First-principles data

GaAl₂P₂As (Cm), neutral V_As defect, 36-atom cell, from the pure elements / HSE06 hybrid DFT (remark: doubtful: it includes the strain energy of another functional's geometry) / formation energy 4.4 eV
hexagonal TbH₃O₃ / DFT (PBEsol) / ΔH_f -2.0 eV/atom
Nb4W3C3N4 (P3m1) / PET-OMat-S (machine-learned potential) / bulk elastic modulus 330 GPa
Sr2Ru2O7 (I41/amd), N substituting for O (next to 4 Sr), 1 in 28 / HSE12s / highest spin moment of any atom 1.819 μ_B
PtCu2Ni4 (P-1) / r2SCAN+rVV10 (remark: doubtful: it includes the strain energy of another functional's geometry) / ΔH_f 0.0 eV/atom
Cu₂Cr₃SbSe₈ (R-3m), neutral V_Se defect (next to 2 Cr, 1 Cu and 1 Sb), 28-atom cell / HSEsol / total spin moment m_s of the cell 17.69 μ_B / highest spin moment of any atom 3.216 μ_B
LaScO3 (P21/m), neutral La-on-Sc antisite, 30-atom cell, from the pure elements / SevenNet-0+D3(BJ) (machine-learned potential) / formation energy 0.9 eV
Mg4CuSe5 (Immm) / r2SCAN meta-GGA / calculated band gap E_g 0.0 eV
(101) MgS surface (P4₂/mnm), 10.5 Å film / TASK / electron affinity (EA) 1.0 eV
(100) Mg₂Au₂Ag₃ surface (C2/m), 8.8 Å film / PET-OMAD-S (machine-learned potential) / surface energy γ 1.2 J m⁻²
(110) FeCo₄Ge surface (C2/m), 12.6 Å film / HISS / calculated band gap E_g 0.0 eV
(010) SrCaO₄ surface (C2/m), 9.5 Å film / DFT-LDA (remark: doubtful: it includes the strain energy of another functional's geometry) / surface energy γ 0.8 J m⁻²
InGaAlAs3 (P3m1), Se substituting for As (next to 1 Al and 3 Ga), 1 in 12 / DFT-LDA / substitution energy E_sub 0.1 eV
GeSeS (Pc) / GLLB-SC / hole conductivity effective mass (directional harmonic mean) 0.578 mₑ
Sc₈C₃N (R-3m), neutral V_N defect, 48-atom cell / DFT (PBEsol) / density of states within about 0.4 eV of the Fermi energy 0.777 states/eV per atom
Sr₁₀Bi₄O₃ (I4/mmm), neutral V_Sr defect (site 2 of 4), 34-atom cell / r2SCAN meta-GGA (remark: doubtful) / density of states within about 0.4 eV of the Fermi energy 0.308 states/eV per atom